Simulation summary

Formula  Case  Theory  Remark  IR band intensity per simulation cell (sum over both field directions parallel to the surface) [km/mol]
Q³ α-cristobalite SiO₂(101) surface (4.9 SiOH nm⁻²)  band of the bend of OH bonded to Si (mixed with the Si-O stretch of OH bonded to Si; motion of the slab's own bonds; the lower in wavenumber of 2 such; one mode per cell) at the reacting site before the step Hf-O-H* + ZnEt2 → Hf-O-ZnEt* + C2H6 (earlier: HfCl4 binds at O-H and loses Cl as HCl, then H2O replaces the grafted group's Cl with OH, releasing HCl (three times)), supercell cross-section 1.6 nm²  GGA-PBEsol  not checked against measurements; rough, from few k-points  87